Simulation summary

compound & space group & case & functional & density of states within about 0.2 eV of the Fermi level [states/eV per atom] \\
\hline
1T-TiTe2 & P-3m1 & sheet, 1 layer thick & PBE+D3(BJ) & 0.495 \\